Calculated properties

## Al1.75Co0.25O3 (R-3c), random alloy
HSE06 results
computed E$_{gap}$ with SO coupling: 4.63 eV

## orthorhombic Sb2Se3 (Pnma), Sb on Se's site, site 4c at 0.37 0.25 0.55, in the growth that favours it most
r²SCAN+rVV10 with HSE06 band edges results
defect formation energy at the valence band maximum (q = +1): 0.02 eV
defect formation energy at the valence band maximum (q = 0): 0.90 eV
defect formation energy at the valence band maximum (q = -1): 1.48 eV